Calculated properties

| Compound | Space group | System | Method | Remark | ΔE_f [eV atom⁻¹] | observed |
|---|---|---|---|---|---|---|
| MgSnSe2 | P4/nmm, no. 129 | - | MACE-MPA-0 (machine-learned potential) | doubtful: it includes the strain energy of another functional's geometry | -0.6 | - |
| Mg4S2SeTe | R3m, no. 160 | - | PBE | - | -1.2 | - |
| In2GaP2As | P3m1, no. 156 | - | PBEsol | - | -0.2 | - |
| Cu2OSe | P-6m2, no. 187 | - | MACE-MPA-0 (machine-learned potential) | - | -0.2 | - |
| TaWS2Se2 | P-6m2, no. 187 | - | LDA | doubtful: it includes the strain energy of another functional's geometry | -0.9 | - |
| Sr2SnTiO6 | P4/mmm, no. 123 | - | PBEsol | - | -2.8 | - |
| Ba6GeN2Te | P-6m2 | - | PBE | - | -0.8 | - |
| LiBeSb | P63mc, no. 186 | - | PBEsol+D3(BJ) | - | -0.3 | - |
| ZrTi2NbSi8 | Pmm2 | - | MACE-MPA-0 (machine-learned potential) | - | -0.6 | - |
| CaPbCl4 | P4/nmm, no. 129 | - | rev-vdW-DF2 | - | -1.7 | - |
| Li3Ga2FeS6 | - | sheet | r²SCAN+rVV10 | not the ground state | -0.9 | - |
| CoAgAl2 | P4/mmm | - | LDA | doubtful: it includes the strain energy of another functional's geometry | -0.4 | - |
| ZrWO5 | I4mm, no. 107 | - | PBE | - | -2.6 | - |
| Ag3Sn | I4/mmm, no. 139 | - | PET-OMat-S (machine-learned potential) | - | 0.0 | Ag3Sn (ε, Pmmn): formation enthalpy = -16.7 kJ/mol (298 K, nominal composition Ag0.744Sn0.256, tin solution calorimetry) |
| ZrPtAs2Cl2 | P2/m, no. 10 | - | optB88-vdW | doubtful: it includes the strain energy of another functional's geometry | -0.6 | - |
| ordered Hf0.5Zr0.5Cl4 | P2, no. 3 | - | PBE | doubtful: it includes the strain energy of another functional's geometry | -1.9 | - |
| V2HfMoS8 | Cmmm, no. 65 | - | PBE | - | -0.8 | - |
| MnFeGa | P63/mmc, no. 194 | - | MACE-MPA-0 (machine-learned potential) | - | -0.1 | - |
| YSc2N3 | C2/c, no. 15 | - | PBE+rVV10L | doubtful: it includes the strain energy of another functional's geometry | -1.9 | - |
| HfNiSi2 | Pmn21, no. 31 | - | MACE-MPA-0 (machine-learned potential) | - | -0.6 | - |
| Sn3As4 | P63/m | - | PBE | - | 0.1 | - |
| L12 Fe3Ni | - | - | PBEsol | - | 0.1 | - |
| PbZr2CGe2 | I-4m2, no. 119 | - | r2SCAN | doubtful: it includes the strain energy of another functional's geometry | 0.0 | - |
| YCuAl | P-62m | - | LAK | doubtful: it includes the strain energy of another functional's geometry | -0.4 | - |